Computed values

1. Er2CoS4 (Fd-3m): GGA-PBE V/N 23 A^3/atom
2. HfZrO4 (P-4m2), -1.2% biaxial strain in the (001) plane: r²SCAN theoretical smallest valence-to-conduction band gap at the same k-point 5.009 eV
3. Tl2MnCoBr6 (P-3m1), +2.25% biaxial strain in the (0001) plane: PET-OMat-S (machine-learned potential) V/N 32 A^3/atom
4. CoCl3 (P3212): rVV10 theoretical smallest valence-to-conduction band gap at the same k-point 0.997 eV
5. AgAl3 (C2/m), -0.8% biaxial strain in the (001) plane: EAM (force field) elastic strain energy 0.949 meV/atom, average of the two in-plane principal stresses (tension taken as positive) -1.175 GPa
6. TaCo (Pm-3m): PW91 (remark: not the ground state) magnetization M 0.8 Bohr magnetons per atom
7. MnCo2 (P-3m1): GGA-PBEsol formation energy 0.0 eV/atom
8. Re3O4 (R-3m), at 3 GPa: GGA-PBEsol lattice constant a 5.152 Å, unit cell dimension c 18.70 Å, density ρ 14.43 g/cm³, mean NN distance 2.045 Å, shortest O–X distance (X in the first shell) 1.976 Å, distance from O to its farthest first-shell neighbor 2.156 Å